Simulation summary

1. Ti₂Se₃(010) surface in P2₁/m, 3.5 Å film: r2SCAN+D3(BJ) surface energy 0.68 J/m2
2. Zr₅RuCo₄(110) surface in P4/mmm, 9.0 Å film: hybrid DFT (HSE06) (remark: doubtful: it includes the strain energy of another functional's geometry) surface energy 2.17 J/m2
3. ZrTiMoPd(110) surface in F-43m, 4.5 Å film: r2SCAN+SOC (remark: doubtful: it includes the strain energy of another functional's geometry) surface energy 1.93 J/m2
4. Au₃Cu(100) surface in I4/mmm, 7.9 Å film: DFT (LDA) (remark: doubtful: it includes the strain energy of another functional's geometry) surface energy 1.82 J/m2
5. WFePt₂(100) surface in I4/mmm, 3.8 Å film: MACE-MPA-0 (machine-learned potential) surface energy 2.29 J/m2
6. Zr₄CuAs(101) surface in P4/mcc, 6.2 Å film: N12 (remark: doubtful: it includes the strain energy of another functional's geometry) surface energy 1.89 J/m2
7. In₂AlAs₃(10-10) surface in P6₃mc, 3.6 Å film: hybrid DFT (HSE06) surface energy 0.43 J/m2
8. TaSn₂(0001) surface in P6₂22, 12.3 Å film: optPBE-vdW (remark: doubtful: it includes the strain energy of another functional's geometry) surface energy 1.23 J/m2
9. Ta₂Rh(101) surface in I4/mcm, 11.9 Å film: DFT-PBEsol surface energy 2.80 J/m2
10. MgHfO₃(10-11) surface in R-3, 4.4 Å film: WC (remark: doubtful: it includes the strain energy of another functional's geometry) surface energy 1.01 J/m2
11. ScHfRuCo(110) surface in P4mm, 4.5 Å film: MACE-MPA-0 (machine-learned potential) surface energy 1.75 J/m2
12. WCr4 in I4/m, (110) surface, 13.7 Å film: DFT (r2SCAN) surface energy 3.71 J/m2
13. Ta₃Au(110) surface in P4/mmm, 7.1 Å film: DFT (r2SCAN) surface energy 2.28 J/m2
14. Pt5Cu in Cmmm, (010) surface, 11.6 Å film: DFT (r2SCAN) surface energy 1.92 J/m2
15. GdPt₂Si₂(100) surface in P4/nmm, 6.3 Å film: hybrid DFT (HSE06) (remark: doubtful: it includes the strain energy of another functional's geometry) surface energy 1.52 J/m2
16. Tl₂Pb₂Se₃(110) surface in C2/m, 4.1 Å film: hybrid DFT (HSE06) surface energy 0.20 J/m2
17. Zr₂S₃(11-20) surface in R-3, 6.1 Å film: r2SCAN+SOC (remark: doubtful: it includes the strain energy of another functional's geometry) surface energy 0.72 J/m2
18. Zr2PdZn2 in P4/mbm, (101) surface, 10.0 Å film: hybrid DFT (HSE06) (remark: doubtful: it includes the strain energy of another functional's geometry) surface energy 1.76 J/m2
19. CoNiAl₆(11-20) surface in R3m, 5.5 Å film: EAM (force field) surface energy 1.19 J/m2
20. Zn6S5Se in P31m, (10-10) surface, 5.7 Å film: PET-OMAD-S (machine-learned potential) surface energy 0.48 J/m2
21. HfFeRhAl(110) surface in F-43m, 10.8 Å film: SevenNet-l3i5 (machine-learned potential) surface energy 1.82 J/m2
22. Cs₂LaAgI₆(10-10) surface in P-3m1, 7.2 Å film: PBEsol+D3 (remark: doubtful: it includes the strain energy of another functional's geometry) surface energy 0.21 J/m2
23. Ba₂SeTe(11-20) surface in R-3m, 9.5 Å film: PBEsol+D3 (remark: doubtful: it includes the strain energy of another functional's geometry) surface energy 0.72 J/m2
24. V5Ru2Fe in I4/mmm, (100) surface, 10.3 Å film: hybrid DFT (HSE06) (remark: doubtful: it includes the strain energy of another functional's geometry) surface energy 3.14 J/m2